DFT (PBEsol) predicts that hexagonal ordered Hg0.75Cd0.25 (space group P63/mmc, hexagonal) has an electronic DOS in a window of about ±0.2 eV centered on the Fermi energy of 0.270 states/eV per atom. LAK gives monoclinic IrPtPd2Si4 (space group Pm, monoclinic) an electronic DOS in a window of about ±0.2 eV centered on the Fermi energy of 0.215 states/eV per atom. DFT (PBEsol) gives hexagonal LaCu5 (space group P6/mmm, hexagonal) (at the lattice parameters of LaCo5) an electronic DOS in a window of about ±0.2 eV centered on the Fermi energy of 0.630 states/eV per atom. r2SCAN+rVV10 gives trigonal InAl2P3 (space group P3m1, trigonal) (remark: doubtful) an electronic DOS in a window of about ±0.2 eV centered on the Fermi energy of 0.312 states/eV per atom.